We ran LDA on CaPtAs2O8 [C2/m, no. 12] (remark: doubtful: it includes the strain energy of another functional's geometry) and found that its formation energy is -1.70 eV per atom.
We ran r2SCAN on CaRhO6Br [P312, no. 149] and found that its formation energy is -0.91 eV per atom.
When RbCaAs [P4/nmm] is calculated with PET-OMat-S+D3(BJ) (machine-learned potential), the formation energy is -0.85 eV per atom.
When YHfInGa [F-43m, no. 216] is calculated with MACE-MPA-0 (machine-learned potential), the formation energy is -0.27 eV per atom.
When Ti2Ru2CN [Imm2, no. 44] is calculated with PET-OMAD-S (machine-learned potential), the formation energy is -0.54 eV per atom.
We ran AM05 on IrInS [Pmn2_1, no. 31] and found that its formation energy is -0.27 eV per atom.
We ran SevenNet-0+D3(BJ) (machine-learned potential) on ordered Hf0.5Zr0.25Ti0.25SSe [C2/m, no. 12] and found that its formation energy is -1.44 eV per atom.
When stannite Cu2CdSnTe4 is calculated with LDA, the formation energy is -0.16 eV per atom.
When Zn2Si [Fm-3m, no. 225] is calculated with PET-OMat-S (machine-learned potential), the formation energy is 0.11 eV per atom.
We ran HSE06 on Mg7In [P-6m2, no. 187] (remark: doubtful: it includes the strain energy of another functional's geometry) and found that its formation energy is -0.04 eV per atom.
When Sc6RhP2 [P-62m] is calculated with N12, the formation energy is -0.86 eV per atom.
We ran MACE-MPA-0 (machine-learned potential) on LaZnPN [R3m, no. 160] (remark: doubtful: it relaxed to a cell whose proportions differ from the given one's by over 8%) and found that its formation energy is -0.68 eV per atom.
When LiNaMoSe4 [I-4, no. 82] is calculated with r2SCAN, the formation energy is -0.75 eV per atom.
We ran r2SCAN+SOC on Mo3Cu2 [I4/mmm] and found that its formation energy is 0.26 eV per atom.
When LiBSe2 [I-42d] is calculated with HSE06, the formation energy is -0.65 eV per atom.
We ran PET-OMat-S (machine-learned potential) on Lu2AlSi2 [Immm, no. 71] and found that its formation energy is -0.68 eV per atom.
When K2MgC2O6 [R-3m] is calculated with AM05 (remark: doubtful: it includes the strain energy of another functional's geometry), the formation energy is -1.90 eV per atom.
When ordered Mg0.5Cd0.5O [R-3m, no. 166] is calculated with HSE06 (remark: doubtful: it includes the strain energy of another functional's geometry), the formation energy is -1.89 eV per atom.
We ran r2SCAN+D3(BJ) on RaSrMgMoO6 [F-43m, no. 216] and found that its formation energy is -2.88 eV per atom.
When orthorhombic caesium lead bromide [Pnma, no. 62] is calculated with r2SCAN-L (remark: doubtful: it includes the strain energy of another functional's geometry), the formation energy is -1.58 eV per atom.
When LaReSi2 [Cmcm, no. 63] is calculated with PBEsol, the formation energy is -0.57 eV per atom.
When La3Bi2S [Immm, no. 71] is calculated with PET-OMAD-S (machine-learned potential), the formation energy is -1.27 eV per atom.
When CuSiNS [P63mc] is calculated with HSE06 (remark: doubtful: it includes the strain energy of another functional's geometry), the formation energy is 0.56 eV per atom.
When K2InH5 [P4/mmm] is calculated with r2SCAN+D3(BJ), the formation energy is -0.14 eV per atom.
We ran WC on Hg3Be3Se4Te2 [P3m1, no. 156] (remark: doubtful: it includes the strain energy of another functional's geometry) and found that its formation energy is -0.30 eV per atom.
When Na2AlGaS3Te [P1] is calculated with MACE-MPA-0 (machine-learned potential), the formation energy is -0.97 eV per atom.
We ran MACE-MPA-0 (machine-learned potential) on Zr6InGa2N3 [C2/m, no. 12] and found that its formation energy is -1.11 eV per atom.
When PbHg3S4 [I-42m] is calculated with HSE06, the formation energy is -0.26 eV per atom.
When K2FeGeTe4 [I-42m, no. 121] is calculated with SevenNet-l3i5+D3(BJ) (machine-learned potential), the formation energy is -0.50 eV per atom.
We ran PBEsol on SrMg2H6 [P-31m, no. 162] and found that its formation energy is -0.32 eV per atom.
When ordered Hf0.5Zr0.25Ti0.25N [P4mm, no. 99] is calculated with PBEsol, the formation energy is -1.87 eV per atom.
When YNbP2 [R-3m, no. 166] is calculated with r2SCAN+SOC, the formation energy is -1.29 eV per atom.